## Ga5PAs3Sb in Imm2, No. 44, (0 1 0) slab, 8.1-Å-thick slab
r2SCAN results
avg. NN distance r_NN: 2.431 Å
slab thickness between the outermost nuclei: 6.964 Å
shortest interatomic distance d_min: 2.325 Å

## Ca3PdCu in P21/m, No. 11, (0 1 0) slab, 6.3-Å-thick slab
r2SCAN results
avg. NN distance r_NN: 2.765 Å
slab thickness between the outermost nuclei: 6.022 Å
shortest interatomic distance d_min: 2.381 Å

## HgSn3SbAs in P21/m, No. 11, (0 0 1) slab, 8.9-Å-thick slab
r2SCAN results
avg. NN distance r_NN: 2.908 Å
slab thickness between the outermost nuclei: 6.574 Å
shortest interatomic distance d_min: 2.786 Å

## MgYTl, thin (10-10)-oriented layer, ≈13 Å thick, Tl → Au substitution at the outermost Tl sites
PBEsol results
avg. NN distance r_NN: 2.864 Å
thickness t measured between outermost atomic centres: 11.35 Å
substituent–host NN distance in the slab: 2.643 Å

## Pt4Cu5Al in P-1, (001) surface, 11.5 Å film
r2SCAN results
avg. NN distance r_NN: 2.480 Å
slab thickness between the outermost nuclei: 10.12 Å
shortest interatomic distance d_min: 2.394 Å

## Co2NiAg in P4mm, No. 99, (1 1 0) slab, 3.7-Å-thick slab
PBEsol results
avg. NN distance r_NN: 2.349 Å
slab thickness between the outermost nuclei: 2.148 Å
shortest interatomic distance d_min: 2.250 Å

## double perovskite strontium ferromolybdate in I4/m, No. 87, (1 0 0) slab, 11.0-Å-thick slab
r2SCAN results
remark: doubtful
avg. NN distance r_NN: 1.999 Å
slab thickness between the outermost nuclei: 11.00 Å
shortest interatomic distance d_min: 1.754 Å

## TiNi8 in I4/mmm, No. 139, (1 1 0) slab, 15.8-Å-thick slab
r2SCAN results
avg. NN distance r_NN: 2.442 Å
slab thickness between the outermost nuclei: 14.04 Å
shortest interatomic distance d_min: 2.404 Å

## CaZnSn in P63mc, (10-10) surface, 4.0 Å film
r2SCAN results
avg. NN distance r_NN: 2.725 Å
slab thickness between the outermost nuclei: 2.511 Å
shortest interatomic distance d_min: 2.531 Å

## Sr6SiSn2 in P-62m, (10-10) surface, 14.9 Å film
r2SCAN results
avg. NN distance r_NN: 3.316 Å
slab thickness between the outermost nuclei: 14.38 Å
shortest interatomic distance d_min: 3.160 Å

## LaRhSb2, thin (100)-oriented layer, thickness ≈ 13 Å, indices referred to the ordered cell, Sm substituted for the outermost La
PBEsol results
avg. NN distance r_NN: 2.800 Å
thickness t measured between outermost atomic centres: 11.27 Å
substituent–host NN distance in the slab: 3.138 Å

## Ag2Zn3Ga2 in C2/m, No. 12, (1 0 0) slab, 4.3-Å-thick slab
r2SCAN results
avg. NN distance r_NN: 2.661 Å
slab thickness between the outermost nuclei: 2.961 Å
shortest interatomic distance d_min: 2.532 Å